Computed values

r2SCAN run on YSc3Ru6Ni2 (R3m) finished: density of states within about 0.4 eV of the Fermi level = 0.786 states/eV per atom
SOGGA run on Pt₄Cu₅Al₃ (P3m1) finished: density of states within about 0.4 eV of the Fermi level = 0.341 states/eV per atom
PBEsol run on Cu3Au-type PtNi₃, NM calculation finished: density of states within about 0.4 eV of the Fermi level = 2.043 states/eV per atom, energy relative to the ferromagnetic start = 40.06 meV per Ni atom
PBEsol run on LaEu₂Al₆Ge₆ (P3̄1m) finished: density of states within about 0.4 eV of the Fermi level = 0.981 states/eV per atom, spin polarisation near the Fermi level = 78.99 %, largest spin moment on one atom = 6.527 μB